First-principles data

rev-vdW-DF2//r²SCAN+rVV10 run on amorphous SiO2 with 1.4 free OH per nm², etch step (*O)2SiF2 + HCl(g) → (*O)SiClF2 + *OH (HCl breaking the Si-O back bond; once the site has reacted with 1 HF), at the Si that starts bonded to F at 1.58, F at 1.58, O at 1.59 and O at 1.61 Å, whose 1.59 Å bond breaks, 1.45 nm² cell (remark: r2SCAN+rVV10 missed its lab check on barriers; one patch of a glass that a learned potential made; one site of one small amorphous model; the surface is metastable, as it has a lower form) finished: reaction barrier measured from the adsorbed initial state = 1.26 eV, energy of the transition state with respect to the infinitely separated reactants = 0.90 eV, back-reaction barrier = 0.69 eV, effective activation energy E_a,eff (greatest rise from any state to any later state) = 1.26 eV